First-principles data

When C on Si's site near the interface of SiO2 on the polar faces of 4H-SiC (3.8 Å into the 4H-SiC from interface 2, the C face, (000-1), of 4H-SiC against SiO2, at a site bonded to 4 C) is calculated with hybrid DFT (HSE06) (remark: one site in one model; one charge is only metastable; its depth differs with its charge; this method missed its lab check; includes rebonding), the E_vert(+1 → 0) − EV in 4H-SiC is 1.29 eV, the structural relaxation energy after vertical charging, q = +1 to q = 0 is 1.59 eV and the mass-weighted displacement ΔQ between charge states +1 and 0 is 3.4 amu^½ Å.